Simulation summary

| Compound | Symmetry | Functional | Volume [Å³/atom] |
|---|---|---|---|
| TlSrAl3O6 | P-43m, cubic | r2SCAN meta-GGA | 19 |
| AgCuHgZnBr6 | C2, monoclinic | r²SCANh | 29 |